Simulation summary

1. orthorhombic BeHg3Se2Te2 [#35]: DFT-HSE06 calculated smallest direct gap 0.846 eV, hole mass (harmonic mean over directions) 0.669 m_e
2. rhombohedral AgNa2BiBr6 [#146]: DFT-r2SCAN hole mass (harmonic mean over directions) 0.862 m_e
3. rhombohedral Sr2OsGa [#160]: vdW-DF-cx density of states within about 0.2 eV of the Fermi level 0.774 states/eV per atom
4. B3N2As [C222]: GFN1-xTB (tight binding) (remark: without LO-TO splitting) highest zone-center phonon frequency 1031 cm-1
5. Na2MgC2O6 [R-3]: DD-RSH-CAM calculated smallest direct gap 10.05 eV
6. rhombohedral ordered PbHf0.5Ti0.5O3 [#146], at the lattice parameters of Pb2HfZrO6: DFT-PBEsol lowest optical phonon at the zone centre (negative if imaginary) 79.51 cm⁻¹, mean electronic relative permittivity 5.634, long-wavelength refractive index (mean over directions) 2.374
7. tetragonal Rb2TeBr4I2 [#87]: PET-OMat-S (machine-learned potential) (remark: without LO-TO splitting) highest zone-center phonon frequency 175 cm-1
8. trigonal MgGeSnS3 [#156]: EV93 (remark: doubtful) mean electronic relative permittivity 12.66, long-wavelength refractive index (mean over directions) 3.559
9. trigonal ordered ZrPtSe3.5Te0.5 [#156], under uniaxial strain of +1.5% in the [1-100] direction, other dimensions fixed: r2SCAN+D3(BJ) density of states within about 0.4 eV of the Fermi level 0.194 states/eV per atom, energy relative to the unstrained cell 2.226 meV/atom, uniaxial stress, positive in tension 1.967 GPa
10. orthorhombic Ga2AlN2As [#44]: DFT-PBEsol lowest optical phonon at the zone centre (negative if imaginary) 101.5 cm⁻¹
11. cubic Pd2Al3Sn [#224]: DFT-r2SCAN volume 18 Å³/atom
12. trigonal ordered Mg2Sn0.5Si0.5O4 [#156]: DFT-r2SCAN lowest optical phonon at the zone centre (negative if imaginary) 103.2 cm⁻¹, mean lattice thermal conductivity at 300 K 3.018 W/(m K), lattice thermal conductivity across the c axis at 300 K 2.715 W/(m K), lattice thermal conductivity along the c axis at 300 K 3.625 W/(m K), mean lattice thermal conductivity at 300 K with a single isotope of each element 3.041 W/(m K)
13. orthorhombic Ir3WO8 [#71]: DFT-HSE06 calculated band gap 0.0 eV
14. tetragonal Ti5Rh4Al [#123]: DFT-r2SCAN volume 15 Å³/atom
15. trigonal ordered Si0.5Ge0.25Sn0.25 [#156], -1% isotropic strain within the (10-10) plane: DFT-r2SCAN density of states within about 0.2 eV of the Fermi level 0.078 states/eV per atom, energy relative to the unstrained cell 2.543 meV/atom, mean in-plane stress, positive in tension -1.684 GPa
16. tetragonal Li2Be2PBi [#99]: M06-2X calculated smallest direct gap 3.116 eV